* tetragonal SrCo2As2 (I4/mmm): SevenNet-l3i5 (machine-learned potential) (remark: without LO-TO splitting) highest phonon wavenumber at q = 0 (without LO–TO splitting) 242 cm⁻¹
* cubic LiCuS (F-43m): GGA-PBEsol (remark: doubtful) average ε∞ 7.480, directionally averaged long-wavelength refractive index 2.735
* tetragonal Ni2GaAl (P4/mmm): GGA-PBEsol mean density of states in a window of roughly ±0.2 eV centred on EF 0.404 states/eV per atom, ⟨vF⟩ 7.011 10⁵ m/s, VRH shear modulus G 63.69 GPa, Hill Young's modulus EH 170.5 GPa, C11 211.7 GPa, C12 157.7 GPa
* orthorhombic CrCo2 (Immm): AM05 net magnetization 0.29 μB/atom
* tetragonal Mg2ZnN2 (I4/mmm), pressure: 16 GPa: PET-OMat-S (machine-learned potential) volume 10.8 Å³ per atom
* hexagonal YScNi4Ga2 (P-6m2): GGA-PBEsol heat of formation -0.58 eV/atom
* monoclinic Au2Al2SeS3 (Pm): HSE06+D3 volume 23.6 Å³ per atom
* tetragonal YCuMnGe2 (I-4m2): r2SCAN+rVV10 heat of formation -0.59 eV/atom
* rhombohedral SrMgS2O8 (R-3): r2SCAN+D4 total (electronic + ionic) dielectric constant 7.9
* hexagonal YZrSnC (P63mc): TPSS computed bandgap 0.00 eV
* Zr4Bi3AsSe4 (Cm): GGA-PBEsol VRH shear modulus G 45.25 GPa, Hill Young's modulus EH 114.8 GPa, Γ-point frequency of the computational cell's topmost phonon branch 231.8 cm⁻¹, ZrAsSe–ZrBiSe mixing energy (Immm endmembers as reference) 9.226 meV atom⁻¹, Poisson's ratio from the Hill-averaged bulk and shear moduli 0.269, polycrystalline longitudinal sound velocity 4.142 km/s
* rhombohedral Ga4BSb5 (R3m): r²SCAN volume 26.7 Å³ per atom
* tetragonal MgGa2SnAs4 (I-42m): PET-MAD-S 1.6 (machine-learned potential) volume 25.2 Å³ per atom
* cubic TiPd3Si8 (Pm-3m): r²SCAN mean density of states in a window of roughly ±0.4 eV centred on EF 0.340 states/eV per atom
* trigonal La3SbBi2 (P-3m1): r²SCAN calculated density 7.271 g/cc, mean nearest-neighbor separation 3.307 Å, a-axis length 4.687 Å, unit-cell edge length c 11.48 Å, average La-site bond length (6 nearest neighbors) 3.314 Å
* BaCuZnAs2 (I-4m2): GGA-PBEsol C33 63.81 GPa, C44 31.38 GPa, Drude ħω_p (rms average over x, y and z) 3.827 eV, in-plane Drude plasma frequency 3.783 eV, ħω_p,c 3.915 eV, bulk resistivity × MFP, directional mean 19.70 10⁻¹⁶ Ω m²